Ti-site co-substituted α-PbO₂-type TiO₂ (1 Mg + 2 Ta, 8-f.u. cell), minimum-energy configuration among those examined, symmetry P1, at zero applied stress / r²SCAN+rVV10 (remark: not checked against measurements; the α-PbO2-type cell's phonons weren't tested) / average bond length dav of Ta 1.968 Å / Ta effective coordination number 5.6 / average bond length dav of Ti 1.940 Å / Ti effective coordination number 5.5 / average bond length dav of Mg 2.055 Å / Mg effective coordination number 5.9
gaseous Se(SiH3)2⁻, doublet, anion of: bis(silyl)selenium / ωB97X-D3(BJ) (remark: the ion is at best metastable) / Se partial atomic charge (Hirshfeld) -0.42 e / least positive Hirshfeld charge on one silyl ligand -0.38 e / most positive Hirshfeld charge on one silyl ligand -0.20 e / Hirshfeld ρs(Se) 0.28 / lowest Hirshfeld spin population on one silyl ligand 0.06 / highest Hirshfeld spin population on one silyl ligand 0.66
*HCN → *CN + *H on Mo₅Si₃(110) (Si-terminated) / RPBE//rev-vdW-DF2 (remark: a much lower path may exist) / forward activation barrier from the adsorbed reactant 0.87 eV / saddle-point energy with respect to the gaseous reactant 0.01 eV
gaseous Al(SH), name: (sulfanyl)aluminium / CCSD(T)//ωB97X-D3(BJ) (remark: not checked against measurements) / ionization energy without geometry relaxation 8.63 eV / adiabatic ionization energy (AIE) 8.60 eV / VEA 0.23 eV
amorphous In-Ga-Zn oxide (In:Ga:Zn = 1:3:2), O atom (bonded to 1 Ga and 3 Zn; 3.46 Å from the defect) at interstitial H (charge -1; as a hydroxyl; nearest metals Ga at 2.4 Å, Zn at 2.6 Å, In at 2.9 Å, Zn at 3.0 Å and Zn at 3.0 Å) / r2SCAN meta-GGA (remark: not checked against measurements; a learned potential made the glass; metals trap two of the electrons, and in HSE06 such forms are almost never as stable as charge +1; includes a lasting rearrangement of the glass; without the cell's charged background, about 0.2 eV higher per unit of positive charge; with the core hole its sign may differ) / initial-state O 1s core-level binding energy shift relative to the O average in the defect-free film 0.16 eV / O 1s binding energy shift in the initial-state approximation, relative to the same atom without the defect 0.04 eV
C at the Σ11 (113)[1-10] symmetric tilt grain boundary in fcc Cu, one solute atom per 0.85 nm² / DFT (PBEsol) (remark: only its sign in r2SCAN was checked against measurements) / free-surface minus interface segregation energy per solute atom (Rice-Wang, negative = embrittling), with the most stable site on either fracture surface 0.00 eV
clean W(110) surface, bis(cyclopentadienyl)dimethylhafnium adsorbed on a full inhibitor layer of butanethiol (bound by BuSH → C4H9* + S* + ½ H2; 2.7 per nm²), 1.48 nm² of surface per supercell / transition-state theory on r²SCAN+rVV10 (remark: not checked against measurements; with estimated vibrations) / Arrhenius Ea for molecular desorption at 250 °C 0.66 eV / log10 of the prefactor of molecular desorption in s⁻¹ at 250 °C 17.8 / log10 k_des (k_des in s⁻¹) for desorption of the intact molecule at 150 °C 9.9 / log10 k_des (k_des in s⁻¹) for desorption of the intact molecule at 250 °C 11.4 / log10 k_des (k_des in s⁻¹) for desorption of the intact molecule at 350 °C 12.4
β-ZrF₄(100) plus one ZrF₄ formula unit, ligand transfer F* + Hhfac → hfac* + HF, which hands hfac to the added Zr atom (originally bonded to 6 F), periodic surface cell, 1.54 nm² in area / rev-vdW-DF2//r²SCAN+rVV10 (remark: not checked against measurements) / adsorption energy before reaction (negative if bound) -0.90 eV / ΔEr from isolated reactants to desorbed products -0.36 eV / energy of reaction from the isolated reactants to the adsorbed products, without desorption 0.09 eV
amorphous In-Zn oxide (In:Zn = 1:5), Zn atom (neighbours O at 1.90, 1.90 and 1.92 Å; nearest metal Zn at 2.91 Å; 2.17 Å from the defect) at an O vacancy (charge +2; the missing O was bonded to 2 In and 2 Zn; nearest metals In at 1.8 Å, Zn at 2.2 Å, Zn at 2.5 Å, In at 2.9 Å and Zn at 3.2 Å) / HSE06 on r²SCAN geometries (remark: such values missed their lab check; a learned potential made the glass) / ⁶⁷Zn quadrupole coupling constant (C_Q) 54.0 MHz / quadrupolar asymmetry parameter ηQ 0.29
gaseous acetonitrile (MeCN), N atom (bonded to C), isolated molecule / r²SCAN on r²SCAN+rVV10 geometries / Bader effective charge of nitrogen in the ground state -1.23 e / net Bader charge of the core-ionized nitrogen atom, core-hole charge included -0.96 e
gaseous Ru(O2CH)2, name: bis(formato)ruthenium / ωB97M-V//ωB97X-D3(BJ) (remark: not checked against measurements) / ionization energy without geometry relaxation 8.90 eV / adiabatic ionization energy (AIE) 8.70 eV / VEA 1.27 eV
initially bare bixbyite In2O3(111), after adsorbing 0.6 HCl per nm², 1.78 nm² cell / r²SCAN+rVV10 (remark: from a provisional projection) / mean ICOHP of the intact O–In back bonds before modification, for surface O bonded to 1 H of the added atoms -4.13 eV / ICOHP_avg,after of retained O–In back bonds for surface O coordinated by 1 added H -2.62 eV
diffusion of the interstitial O in bulk CsCl-type NiAl / DFT (PBEsol) (remark: not checked against measurements) / activation energy for migration 0.15 eV
molybdenum (Im-3m), Pd-vacancy complex (Pd_Mo–V_Mo), in the lowest-energy configuration along its migration path / r2SCAN meta-GGA (remark: the same calculation in PBEsol missed its lab check) / minimum principal component of the elastic dipole tensor (positive = expansive) -13.2 eV / second-largest principal component of the elastic dipole tensor (positive if the defect expands the lattice) -10.5 eV / maximum eigenvalue of the elastic dipole tensor Pij (positive = expansive) -10.5 eV
wurtzite-type AlN with magnesium substituted on 8.33% and silicon on 8.33% of the cation sites, (0001) film, -2% biaxial strain, one Al₄₀Mg₄Si₄N₄₈ SQS / r2SCAN meta-GGA (remark: not checked against measurements) / cell parameter a 3.050 Å / cell length c 5.045 Å
polar orthorhombic HfO₂ whose cation sites are 12.5% Y and 6.25% Ti, with 3.12% of the O sites vacant to compensate, fully relaxed, one Hf₂₆Y₄Ti₂O₆₂ special quasirandom structure (SQS), single-domain, x_1 along the long axis and x_3 along P, with P referenced to fluorite / r2SCAN meta-GGA (remark: not checked against measurements; the polar phase is strongly distorted) / C11 358 GPa / C22 396 GPa / C33 401 GPa / C23 130 GPa / C13 108 GPa / C12 141 GPa
ML MoS₂, one impact of a neutral 15 eV Ar atom, incident along the normal, aimed at a point 0.1 Å from the highest atom, which is S, on a line that passes 0.10 Å from S at the top and 1.73 Å from Mo 1.6 Å below the top, slab at 0 K, depths below the host's highest atom, negative above it / r²SCAN molecular dynamics (remark: one trajectory, not a mean) / depth of the impinging particle after 1.3 fs of simulation time -3.74 Å / depth of the impinging particle after 8.9 fs of simulation time -3.09 Å / depth of the impinging particle after 16.7 fs of simulation time -2.44 Å / depth of the impinging particle after 25.1 fs of simulation time -1.80 Å / depth of the impinging particle after 29.4 fs of simulation time -1.56 Å / depth of the impinging particle after 56.8 fs of simulation time -1.26 Å
polar orthorhombic (Pca21) HfO2 with Mg on 3.12% of the cation sites and compensating vacancies on 1.56% of the O sites, (001) film at -1% biaxial strain, one quasi-random Hf31MgO63 cell, uniform polarization reversal with oxygen crossing the cation planes, through Pbcm / r²SCAN+rVV10 (remark: not checked against measurements) / energy barrier to polarisation reversal, ΔEb 160.1 meV per formula unit / energy of the switched state relative to the initial state, with the dopant sites unchanged -0.1 meV per formula unit / c-axis spontaneous polarization, half the polarization change on switching 66.2 μC cm⁻²
amorphous SiO₂ with 4.1×10¹⁴ OH/cm², reaction O-H* + HfCp(NMe2)3 → O-Hf(C5H5)(NMe2)2* + HNMe2 (HfCp(NMe2)3 = (cyclopentadienyl)tris(dimethylamido)hafnium) at a full inhibitor layer of butanoic acid (bound by nPrCOOH + OH* → C4H7O2* + H2O; 3.4 per nm²), less one molecule per cell,, surface cell area 1.45 nm², p = 10 Pa / transition-state theory on optB88-vdW//r²SCAN+rVV10 (remark: not checked against measurements; from a constrained structure, not a true saddle; one patch of a glass that a learned potential made; the separated products may be too high; the slab has a lower form; with estimated vibrations) / log₁₀ of the net reaction rate per surface site (s⁻¹) at 150 °C, side reactions ignored 4.1 / log₁₀ of the net reaction rate per surface site (s⁻¹) at 250 °C, side reactions ignored 4.1 / log₁₀ of the net reaction rate per surface site (s⁻¹) at 350 °C, side reactions ignored 4.0
Ru (P63/mmc), solute Mo on the (0001) surface, unreconstructed, with the A step (close-packed, with a square microfacet), on the vicinal (01-19) surface with terraces 10.5 Å wide on average, between A and B steps in turn, one Mo per 8.1 Å of step, relative to Mo in place of a top-layer Ru atom in the terrace's middle / r²SCAN+rVV10 on rescaled PBEsol geometries (remark: not checked against measurements) / site energy for substitution of a step-edge Ru atom 0.06 eV / E_site (solute replacing top-layer Ru at the step foot) -0.18 eV / relative energy of the step-bound adatom configuration (additional Ru atom taken at the bulk energy per atom) 0.22 eV / energy of the terrace adatom site, with the extra Ru atom at its bulk chemical potential 1.45 eV
B3 aluminum arsenide, Ta atom occupying an Al lattice site (Ta_Al), atoms exchanged with reservoirs of the pure elements / rev-vdW-DF2 with HSE06 band edges (remark: not checked against measurements) / ΔHf (EF = E_VBM + Eg/2) 3.02 eV / preferred defect charge q with the electron chemical potential at mid-gap 1 e
Hf₆CoBi₂ (P-62m), r2SCAN-relaxed structure / LAK / average Fermi velocity 4.20 ×10⁵ m/s
amorphous In-Ga-Zn oxide (In:Ga:Zn = 1:2:1), O atom (of a hydroxyl; neighbours Zn at 2.02 Å (which has 5 O), Zn at 2.19 Å (4 O), In at 2.21 Å (5 O); H at 0.978 Å; 0.98 Å from the defect) at interstitial H (charge +1; as a hydroxyl; nearest metals Zn at 2.3 Å, Ga at 2.5 Å, In at 2.7 Å, Zn at 2.8 Å and Ga at 3.0 Å), 1 eV broadening, energy scale calibrated to ZnO's measured peak / r²SCAN with half a core hole (remark: not checked against measurements; a learned potential made the glass; includes a lasting rearrangement of the glass) / O K-edge XANES peak height (absolute cross section, peak 1 of 2) 1.29 Mb / O K-edge absorption cross section at the 2nd of 2 peaks 0.56 Mb
transition state of the gas-phase reaction Hf(CH3O)3Cp + SiH(OSiH3)3 → Hf(Si(OSiH3)3)(CH3O)2Cp + CH3OH, singlet path; second reactant: a molecular model of a hydride; surface modeled: silica / ωB97X-D3(BJ) / imaginary frequency magnitude 1110 cm^-1 / bond length d_Hf–H of the additional bond between the two reacting species 2.13 Å / MBO of the extra Hf–H bond between the two reactants 0.17 / net charge of the first reactant fragment from Hirshfeld population analysis 0.17 e
the second intermediate in the aqueous cleavage of the Ga-As bond of Ga(OH)2(H2O)-AsH2 (a cluster model of GaAs) by H3PO4, 1 further explicit water, etchant at 1 mol/L, a path on which the metal first binds the new group; at this point: with the bond whole and a new group other than water on the metal / ωB97M-V/SMD//B3LYP-D4 / Ga–As(leaving group) Wiberg bond index 0.74 / net atomic charge of the gallium centre from intrinsic atomic orbitals 1.21 e / q_IAO(leaving As) 0.43 e
amorphous HfO2 with 6.7 OH per nm², reaction O-[C5H13O2Si]* + Hf(OtBu)4 → O-Hf(OtBu)3* + [C5H13O2Si]OtBu* (Hf(OtBu)4 = tetrakis(tert-butoxo)hafnium) at a full inhibitor layer of trimethoxy(propyl)silane (bound by Si(nPr)(OMe)3 + H* → SiC5H13O2* + CH4O; 2.5 per nm²), less one molecule per cell,, 1.19 nm² cell / rev-vdW-DF2//r²SCAN+rVV10 (remark: not checked against measurements; an unconfirmed saddle; crowded by its periodic images; one patch of a glass that a learned potential made) / activation energy from the adsorbed state 2.19 eV
Ru_2 on Si(111):CH₃, one CH₃ per outermost Si atom, adsorption only, no surface reaction / DFT (PBEsol) (remark: the same calculation in r2SCAN+rVV10 missed its lab check; may include a change of the surface itself; a much lower form may have been missed; rests on an intact structure that is metastable against reacting with the surface; the flat form isn't level) / energy of the heaped or upright form less the flat-lying form 0.03 eV
vapor-phase ligand metathesis of NbCl₅ with AlI₃ giving NbCl₄I and AlClI₂ / ωB97X-D3(BJ) / length of the new niobium–iodine bond in the first reaction product 2.60 Å / Mayer bond order of the first product's new niobium–iodine bond 1.27 / q_Nb (Hirshfeld, product 1) 0.68 e
amorphous Si3N4 with 4.3 NH2 and 4.3 NH per nm², reaction Mo(PhEt)2 → Mo(PhEt)* + PhEt (Mo(PhEt)2 = bis(ethylbenzene)molybdenum) at a full inhibitor layer of butanal (bound by butanal → C4H8O*; 0.9 per nm²), 1.16 nm² cell, gas at 10 Pa / transition-state theory on ωB97M-V//r²SCAN+rVV10 (remark: not checked against measurements; from a constrained structure, not a true saddle; its edge-sharing tetrahedra may be unusually reactive; one patch of a glass that a learned potential made; the slab has a lower form; with estimated vibrations) / log10 of the reactive sticking coefficient at 250 °C -13.5
aluminum phosphide (F-43m), antiphase boundary on (110), after shear displacement parallel to the boundary plane, starting from the ideal structure / HSE06 on r²SCAN geometries (remark: not checked against measurements) / planar fault energy 1116 mJ/m²
Si-N bond scission by aqueous H₃PO₄ in Si(NH₂)F₂-NH₂ (a model cluster for Si3N4), associative attack at 1 molar etchant, with 3 more water molecules included explicitly / ωB97M-V/C-PCM//B3LYP-D4 (remark: this method missed its lab check; in ωB97M-V/SMD it lies below a neighboring minimum, so is no barrier from that side) / relative free energy of the second transition structure (H transfer) at 25 °C, with the sum of the isolated reactants set to zero 32.2 kJ mol⁻¹ / G(TS5) − G(separated reactants) at 25 °C for the step with 2 H transfers -70.7 kJ mol⁻¹
clean C54-TiSi₂(001), reaction MoO2Cl2 → MoO2Cl* + Cl* at a full inhibitor layer of trimethoxy(propyl)silane (bound by Si(nPr)(OMe)3 → SiC5H13O2* + CH3O*; 1.3 per nm²), less one molecule per cell,, 1.57 nm² of surface per supercell / rev-vdW-DF2//r²SCAN+rVV10 (remark: not checked against measurements; other bonds change too; the inhibitors move aside, over an unknown barrier; the slab has a lower form) / E(adsorbed products) − E(separated reactants) -5.83 eV